According to MS-PBEl, AuScGe (P6₃mc) has a D(E) averaged from about 0.2 eV below to about 0.2 eV above EF of 0.300 states/eV per atom. At the r²SCAN level, InNiPt₂ (P4/mmm) shows a D(E) averaged from about 0.2 eV below to about 0.2 eV above EF of 0.553 states/eV per atom, a Fermi velocity averaged over the Fermi surface of 3.927 10⁵ m/s, a spin polarisation in the vicinity of the Fermi level of -55.85 % and a highest spin moment of any atom of 0.703 Bohr magnetons. At the BEEF-vdW level, ordered Hf₁.₅Zr₀.₅CN (P4mm) (constrained to the Hf₃TiC₂N₂ lattice) shows a D(E) averaged from about 0.2 eV below to about 0.2 eV above EF of 0.196 states/eV per atom. According to r²SCAN, HfZr2Pt3Sn3 (Amm2) has a D(E) averaged from about 0.2 eV below to about 0.2 eV above EF of 0.484 states/eV per atom. At the HSE06 level, TiNbSnC (P-6m2) shows a D(E) averaged from about 0.2 eV below to about 0.2 eV above EF of 0.472 states/eV per atom. According to MS1, In₃AgLa₂ (P3m1) (P = 4.5 GPa) has a D(E) averaged from about 0.2 eV below to about 0.2 eV above EF of 0.199 states/eV per atom. According to r²SCAN, RhCaSi₃ (I4mm) has a D(E) averaged from about 0.2 eV below to about 0.2 eV above EF of 0.366 states/eV per atom, an orientationally averaged unscreened plasma frequency of 4.483 eV, a basal-plane Drude plasma energy ħω_p of 4.303 eV, an unscreened plasma frequency along c of 4.823 eV, a direction-averaged ρλ of 15.32 10⁻¹⁶ Ω m² and a basal-plane resistivity scaling figure of merit (ρ0λ) of 16.27 10⁻¹⁶ Ω m². At the rev-vdW-DF2 level, CdAgCa₂ (Fm3̄m) shows a D(E) averaged from about 0.2 eV below to about 0.2 eV above EF of 0.814 states/eV per atom and a Fermi velocity averaged over the Fermi surface of 5.595 10⁵ m/s.